Computed values

r2SCAN+rVV10 gives ZnEt2 adsorbed on β-Si3N4(0001) with 6.0 Cl and 6.0 NH per nm² (coverage 0.67 per nm², reacted: split into ZnC2H5Cl (with Cl from the surface, unbound) and C2H5 (on Si), 1 Zn-C bond opened) (remark: not checked against measurements; other products may be lower) a reaction energy for chemisorption from the gas, with reaction at the surface (negative = exothermic) of -1.19 eV.